First-principles data

## orthorhombic Cd2La3O8Y (space group Amm2)
DFT (PBEsol) results
CBM effective mass: 0.63 mₑ

## cubic CaHfNaNbO6 (space group F-43m)
mBJ results
CBM effective mass: 0.67 mₑ

## rhombohedral NNa3O3Se (space group R3c), on the lattice of Ag3NO3Se
HLE17 results
CBM effective mass: 0.67 mₑ

## RbAlSe2O8 (space group P-3m1), at 4 GPa
optB88-vdW results
CBM effective mass: 0.51 mₑ

## SrCaMo2O8 (space group I-4)
r2SCAN meta-GGA results
CBM effective mass: 2.75 mₑ

## triclinic As4BeGeSiZn (space group P1)
r2SCAN meta-GGA results
CBM effective mass: 0.34 mₑ

## tetragonal AlGaS4Zn (space group I-4), +2.4% biaxial strain in the (001) plane
PBEsol+D3(BJ) results
CBM effective mass: 0.24 mₑ

## KAlTe2 (space group P42/m)
DFT (PBEsol) results
CBM effective mass: 0.70 mₑ

## delafossite ScCuO2 (space group R-3m), +3% biaxial strain in the (11-20) plane
HSE06 hybrid DFT results
CBM effective mass: 0.74 mₑ

## monoclinic ordered GaTa0.25Nb0.75O4 (space group C2), -1.2% uniaxial strain along [001]
DFT (PBEsol) results
CBM effective mass: 1.05 mₑ

## orthorhombic AgKO2 (space group Cmcm)
r2SCAN meta-GGA results
CBM effective mass: 1.16 mₑ

## tetragonal B2CdO4 (space group I4/m), -3.6% uniaxial strain along [001], other dimensions held
DFT-LDA results
CBM effective mass: 0.59 mₑ

## tetragonal CaO3Ti perovskite
DFT (PBEsol) results
remark: doubtful
CBM effective mass: 0.75 mₑ

## orthorhombic HgTe3Zn2 (space group Imm2)
r2SCAN meta-GGA results
CBM effective mass: 0.07 mₑ

## triclinic C6H10Cl4N4Ni (space group P-1)
rVV10 results
remark: doubtful
CBM effective mass: 2.43 mₑ

## trigonal CSi (space group P3m1)
PBEsol+D3(BJ) results
CBM effective mass: 0.34 mₑ
expt.: CSi (6H, P63mc): electron mass = 0.69 m_e

## tetragonal O4SiTi (space group I-4m2)
MS0 results
remark: doubtful
CBM effective mass: 1.17 mₑ

## C2H6Cl5SeTa (space group Cmc21), at 0.5 GPa
HSE06+D3 results
remark: doubtful
CBM effective mass: 4.57 mₑ

## triclinic C10H6Te2 (space group P-1)
HSE06+D3 results
CBM effective mass: 1.78 mₑ

## monoclinic GaI4In2Na (space group P2/m)
GAM results
remark: doubtful
CBM effective mass: 0.35 mₑ

## monoclinic ordered Rb0.5K0.5Cu2Cl2I (space group Pm)
SG4 results
CBM effective mass: 0.38 mₑ

## tetragonal NbO4Rb3 (space group I-42m)
mBJ results
CBM effective mass: 3.04 mₑ

## monoclinic AlO4W (space group C2/m), -1.2% biaxial strain in the (001) plane
v2-sregTM results
remark: doubtful
CBM effective mass: 3.30 mₑ

## triclinic AlSeTe3YZn (space group P1)
DFT (PBEsol) results
remark: doubtful
CBM effective mass: 0.38 mₑ

## triclinic Cd4Mg2SSe5 (space group P1), on the lattice of Mg2Hg4Se5S
HSE06 hybrid DFT results
CBM effective mass: 0.15 mₑ

## rhombohedral ordered In0.25Ga0.75S (space group R3m), at 8 GPa
rev-vdW-DF2 results
CBM effective mass: 0.42 mₑ

## cubic H6Rb3Rh (space group Fm-3m), at 1.5 GPa
LMBJ results
CBM effective mass: 0.72 mₑ

## monoclinic BrFO2 (space group Cc)
rev-vdW-DF2 results
remark: doubtful
CBM effective mass: 1.68 mₑ

## hexagonal SSeSn (space group P6_3mc)
rev-vdW-DF2 results
CBM effective mass: 0.28 mₑ

## rhombohedral ordered Mg0.25Cd0.25Hg0.5Te (space group R3m)
r2SCAN meta-GGA results
CBM effective mass: 0.04 mₑ

## tetragonal N2OTaY (space group P4mm), at 10 GPa
LAK results
CBM effective mass: 0.26 mₑ

## KZn2I5 (space group C2)
DFT-LDA results
CBM effective mass: 0.34 mₑ